crystal & system & functional & cell volume per atom [A^3/atom] \\
\hline
alpha-NaFeO2-type HfSrN2 & NSP calculation & DFT (r2SCAN) & 14 \\